Computed values

compound, space group, system, theory, conduction band minimum below the vacuum level [eV]
SbF5, C2/c, "(110) surface, ending in F over F, F, F and F, from the bulk band edges", r²SCAN+rVV10, 6.11